First-principles data

At the DFT-PBEsol level, TaNbMo3 [No. 8] (-1% [010] uniaxial strain) shows a lattice constant a of 10.09 angstrom, a b-axis length of 3.145 angstrom, a unit-cell edge length c of 7.116 angstrom, a crystal density of 11.61 g/cm3, an average distance from each atom to its closest neighbor of 2.729 angstrom and a minimum first-shell coordination distance d_min of Ta of 2.747 angstrom.

At the DFT-PBE level, a freestanding sheet of WTe2 (uniaxial ε = -1.5% along the shortest lattice translation) shows an IP of 4.67 eV.